r²SCAN ΔSCF on r²SCAN+rVV10 geometries predicts that a surface Ga atom (bonded to 3 N, and to O of the adsorbate; 1.9 Å below the adsorbate-free surface's top heavy atom) beside reacted O3 (split into H2NO (with NH2 from the slab, with no bond to the surface) and O2 (on Ga)) on (10-10)-oriented GaN whose outermost Ga atoms each carry one NH2 and whose outermost N atoms each carry one H (coverage = 1.01/nm2) (remark: its lab check passed, but had no case like this; other products may be lower) has a gallium 2p3/2 core-electron binding energy shift (ΔCEBE) from the same level in the substrate of 0.18 eV, a Ga 2p3/2 XPS shift due to initial-state effects, measured from the substrate's own peak of -0.01 eV and a final-state relaxation term in BE(Ga 2p3/2) − BE(substrate Ga 2p3/2) of 0.19 eV.